DFT results

Compound  Space group  System  Theory  Result
orthorhombic BeSiN2  Pna21  -1% biaxial strain in the (010) plane  PBEsol  hole effective mass m<sub>h</sub>* harmonically averaged over directions 0.759 m_e; energy difference ΔE with respect to the unstrained lattice 2.962 meV atom⁻¹; average in-plane stress (tensile positive) -5.540 GPa
tetragonal Sr<sub>3</sub>TiGeO<sub>7</sub>  No. 107  -  r2SCAN+rVV10  hole effective mass m<sub>h</sub>* harmonically averaged over directions 1.569 m_e